formula  space group  system  functional  remark  result  measured
hcp Pd  No. 194  -  MEAM (force field)  -  elastic Debye temperature 287.5 K  Pd (phase not stated): Debye temperature = 275 K (calorimetric, from heat capacity near T = half theta)
ordered Cd0.5Hg0.5Se  No. 115  -  PET-MAD-S 1.6 (machine-learned potential)  -  elastic Debye temperature 156.2 K  -
L12 Ni3Si  -  using the Ni3Ge cell parameters  PBE  -  elastic Debye temperature 496.4 K  -
AuCu3OS  No. 160  -  PBE+U+D3  doubtful: it relaxed to a cell whose proportions differ from the given one's by over 8%  elastic Debye temperature 108.3 K  -
ordered In0.5Ga0.5N  No. 115  -  LDA  -  elastic Debye temperature 476.9 K  -
Sn2Ge3  Cm  -  PET-MAD-S 1.6 (machine-learned potential)  -  elastic Debye temperature 248.5 K  -
InGa4AlSb6  No. 8  -  PET-OMat-S (machine-learned potential)  -  elastic Debye temperature 234.8 K  -
CuAu-I-type GaSb0.5As0.5  -  -  r²SCAN  -  elastic Debye temperature 307.7 K  -
ScSbO3  R3m  -  MACE-MPA-0 (machine-learned potential)  -  elastic Debye temperature 375.6 K  -
wurtzite AlN  No. 186  -  r²SCAN  -  elastic Debye temperature 967.7 K  Debye temperature = 950 K (hexagonal, from elastic constants, from polycrystalline elastic constants)
Co  Fm-3m  -  r²SCAN  -  elastic Debye temperature 513.2 K  Debye temperature = 410 K (cubic)
trigonal Mg3As2  -  -  PBEsol  -  elastic Debye temperature 327.6 K  -
ordered LiTa0.5Nb0.5O3  No. 148  -  PBEsol  -  elastic Debye temperature 610.1 K  -
Ga6AlSb2As5  No. 8  -  GFN1-xTB (tight binding)  -  elastic Debye temperature 261.1 K  -
Al5GaAs6  No. 157  -  r²SCAN  -  elastic Debye temperature 389.2 K  -
hexagonal GaN  -  -  PBE  -  elastic Debye temperature 610.7 K  Debye temperature = 600 K (298 K)
ordered Sn1.5Ge0.5C  No. 44  -  PET-OMat-S (machine-learned potential)  -  elastic Debye temperature 333.4 K  -
BAlAsSb  No. 25  -  PET-MAD-S 1.6 (machine-learned potential)  -  elastic Debye temperature 386.9 K  -
ordered Mg0.75Cd0.25O  No. 10  -  PBE  -  elastic Debye temperature 621.5 K; hole mass (harmonic mean over directions) 1.143 m_e  -
Nb3WO8  C2/m  -  PBEsol  -  elastic Debye temperature 585.5 K  -
InGaSe2  P4/mmm  -  PBEsol  -  elastic Debye temperature 219.1 K  -
omeiite (OsAs2)  -  -  PBE  -  elastic Debye temperature 421.4 K  -
ScBi2FeO6  R3  -  PBEsol  not the ground state  elastic Debye temperature 332.0 K  -
ScAlGaN3  No. 156  -  PBEsol  -  elastic Debye temperature 807.0 K  -
W2CoSi  No. 216  -  PBE  -  elastic Debye temperature 284.5 K  -
Li2BiNbO6  No. 148  -  r²SCAN  -  elastic Debye temperature 548.9 K  -
Sn3Ge2Si  Cm  -  GFN1-xTB (tight binding)  -  elastic Debye temperature 222.1 K  -
NbGe2  No. 139  -  PBEsol  -  elastic Debye temperature 506.7 K  -
ordered AlP0.5As0.25Sb0.25  No. 8  -  MACE-MPA-0 (machine-learned potential)  -  elastic Debye temperature 376.4 K  -
ordered Sc0.6Ga0.2Al0.2N  No. 160  -  PBE  -  elastic Debye temperature 758.2 K  -
SiGe  P-3m1  -  PBEsol  -  elastic Debye temperature 448.2 K  -
LiAuO  No. 139  -  r2SCAN+D3(BJ)-ATM  -  elastic Debye temperature 240.0 K  -